| Formula | Symmetry | Case | Functional | Remark | Result |
|---|---|---|---|---|---|
| ruthenia (RuO2) | C2/m | Cl incorporated on the O sublattice (Cl_O) (site 1 of 3), site fraction 1/24 | BEEF-vdW | - | DOS near E_F (about ±0.4 eV) 0.632 states/eV per atom |
| HfW2MoSi7As | Amm2 | closely spaced impurity pair | WC | - | DOS near E_F (about ±0.4 eV) 0.279 states/eV per atom |
| Au7Ag2In2 | C2/m | - | PET-OMAD-S (machine-learned potential) | - | volume 19 Å³ per atom |
| Ta2WMo2Si3 | C2/c | neutral vacancy on the Si sublattice (V_Si) (next to 4 Mo, 2 Si and 4 Ta), 32-atom host supercell, chemical potentials taken from the elemental phases | HSE06 | doubtful: it includes the strain energy of another functional's geometry | formation energy 2.9 eV |